First-principles data

## Pt(MeCp)Me3 adsorbed on β-Si3N4(0001) with 6.0 OH and 6.0 NH per nm², coverage 0.67 per nm², intact
r2SCAN+rVV10 results
remark: not checked against measurements; the surface is metastable, as it has a lower form
energy of adsorption, negative when adsorption is favorable: -0.65 eV

## hydrogenated amorphous silicon carbonitride (SiCN:H) with 21% H (modelled as Si46N32C26H28), one H2 molecule, at one cell's bottleneck, in a ring of 8 Si, 4 C and 4 N atoms, centred 1.62 Å from the nearest atom of the undisturbed glass, closest contact H to H 1.57 Å
r2SCAN+rVV10 results
remark: the glass is a bond-switching model; for the intact gas, which may also react with the glass
jump distance: 6.0 angstrom
largest shift in position of a glass atom from before to after the hop: 0.1 angstrom
hopping barrier for that one jump from its shallower minimum, using coarser settings: 0.26 eV
ΔE‡ for that one hop from the deeper to the shallower site (coarser settings): 0.74 eV

## amorphous SiO2 bearing 4.1 OH groups per square nanometer, N atom (in a molecule with no bond to the surface; bonded to 2 C and Zr; one of 3 alike) of intact adsorbed ZrCp(NMe2)3, coverage 0.69 per nm²
HSE06 ΔSCF on r2SCAN+rVV10 geometries results
remark: not checked against measurements; one small patch, and a learned potential made the glass; the surface is metastable, as it has a lower form; at best metastable, as a reacted form is lower
N 1s binding energy shift with respect to N bound to 2 C and one Zr in gas-phase CpZr(NMe2)3: 0.52 eV

## O2 on P's site in free-standing monolayer phosphorene
DFT-HSE06 results
equilibrium charge state at midgap: 0.00 e
maximum stable charge state: 0.00 e
stable charge state, min.: -1 e

## InGaZnO4 in P2/m, complex formed by a substitutional Si impurity at the Ga site and an O self-interstitial, Ga and Zn ordered in rows, charge -1, on the O site with 2 Ga at 1.89 to 1.90 Å and 2 Zn at 1.99 to 2.34 Å, atom: Si with 5 O at 1.66 to 1.87 Å, part of the defect
HSE06 ΔSCF on r2SCAN geometries results
remark: such values missed their lab check; the frozen core may make Si's shifts 10 to 20% too large
Si 2p binding energy minus that of silicon substituting for gallium in charge state +1: -1.38 eV

## dimerized Ge(100)-(2×1) with one terminal Ge-H bond per dimer atom, etch step (*Ge)2(*GeH)GeH + HF(g) + H2O(g) → (*Ge)2(*GeH)GeF + H2(g) + H2O(g) (HF replacing H, with H2O as the proton's relay), 1.28 nm² cell
r2SCAN+rVV10 results
change Δp in the outward component of the cell's electric dipole moment from the starting surface to the activated complex: 0.03 e Å
partial atomic charge (Hirshfeld) of the reacting Ge in the transition structure: 0.17 e
partial atomic charge (Hirshfeld) of the reacting F in the transition structure: -0.25 e
partial atomic charge (Hirshfeld) of the reacting O in the transition structure: -0.18 e
change in outward dipole moment per cell after the reaction step and removal of any gaseous product, relative to the surface before the step: -0.22 e Å

## polar orthorhombic (Pca21) HfO2 with Al on 6.25% of the cation sites and compensating vacancies on 1.56% of the O sites, with the dopants filling adjacent cation planes in turn, normal to the polar phase's c axis, stress-free, Hf30Al2O63 cell, uniform polarization reversal through the tetragonal structure
DFT (LDA) results
remark: not checked against measurements; the tetragonal structure is distorted
ferroelectric switching barrier: 72.8 meV per formula unit
energy of the polarization-reversed state with respect to the starting state, for a fixed dopant arrangement: 42.7 meV per formula unit
½ΔP on switching, c-axis component: 51.0 μC/cm²

## amorphous In-Ga-Zn oxide (In:Ga:Zn = 3:1:1), O atom (bonded to 2 In and 1 Ga; 3.82 Å from the defect) at interstitial H (charge +1; as a hydroxyl; nearest metals Ga at 2.5 Å, Zn at 2.6 Å, In at 2.7 Å, In at 2.9 Å and In at 3.1 Å)
DFT-r2SCAN results
remark: not checked against measurements; a learned potential made the glass; without the cell's charged background, about 0.2 eV higher per unit of positive charge; with the core hole its sign may differ
initial-state ΔBE(O 1s) vs. the O mean in the defect-free film: 0.33 eV
initial-state chemical shift of the O 1s XPS binding energy from the same atom's defect-free value: 0.04 eV

## clean AlN(10-10), band of the bend of NH bonded to three Al (2 modes per cell) at the reacting site after the step N2H4(g) → N2H3* + H* (at two bonded surface atoms (bare Al and bare N)), 1.2 nm² cell
r2SCAN+rVV10 results
remark: the product may have lower forms
ω_harm (intensity-weighted mean): 887 cm-1
vibrational wavenumber in the harmonic approximation with hydrogen exchanged for deuterium: 725 cm-1

## Si, complex formed by a substitutional N dopant and a substitutional Sn dopant, charge -1, atom: N with 3 Si at 1.83 to 1.84 Å, part of the defect
r2SCAN ΔSCF results
remark: such values missed their lab check; one k-point can split like atoms by about 0.3 eV
N 1s binding energy minus that of nitrogen substituting for silicon in charge state -1: -0.11 eV
initial-state component of the N 1s XPS chemical shift, referenced to nitrogen substituting for silicon in the -1 charge state: -0.03 eV
final-state contribution to the N 1s core-level shift relative to N on the Si site in charge state -1: -0.08 eV

## O_i in a-In-Ga-O (In:Ga = 1:5), at a site where it rests at charge 0 as a peroxide ion, with O bonded to Ga at 1.88 Å, Ga at 1.96 Å, and O bonded to Ga at 1.87 Å
DD-PBE0 results
remark: a learned potential made the glass; not checked against measurements, and a related check on crystals missed; a single hole may be bound too weakly; one site in one model
effective electron–electron correlation energy U: -0.80 eV

## Cs adatom defect in free-standing monolayer WS2 (2H phase)
DFT-HSE06 results
remark: depends on the cell's size; not checked against measurements
binding energy of the free neutral atom to the sheet (positive if bound): 1.41 eV